C$_2$H$_8$FN$_4$O$_4$P in Cc by r2SCAN+rVV10 => effective mass of holes in the b direction 8.5 m_e, effective hole mass parallel to a 10 m_e
RhBr3 in P-31c by r2SCAN+rVV10 => valence-band hole effective mass within the ab plane 1.6 m_e, hole effective mass along c 5.0 m_e
K2CaMgSb2 in P-4m2 by r2SCAN+rVV10 => valence-band hole effective mass within the ab plane 1.4 m_e, hole effective mass along c 27 m_e
AcRuO$_4$Br in C2/m by DFT-r2SCAN => effective mass of holes in the b direction 3.4 m_e, hole effective mass along c 9.0 m_e